[LC-ωPBE-D3(BJ)/SMD//B3LYP-D4] the aqueous cleavage of the Si-N bond of Si(NHSiH3)(OSiH3)(OH)-NHSiH3 (a cluster model of silicon oxynitride) by water (helped by H3PO4), 3 further explicit waters, etchant at 1 mol/L, associative path (remark: this method missed its lab check; the change with temperature is unreliable; ωB97M-V's Si-N barriers are far below those from measured etch rates): log10 of the Eyring rate per bond in s⁻¹ (80 °C, 1 mol/L of etchant) = 3.5, log10 of the Eyring rate per bond in s⁻¹ (160 °C, 1 mol/L of etchant) = 3.1
[RPBE//rev-vdW-DF2] scission of CHOH* into COH* and H* on γ-TiAl(110) terminated by Al (remark: not checked against measurements): reaction energy (each species adsorbed separately) = -0.51 eV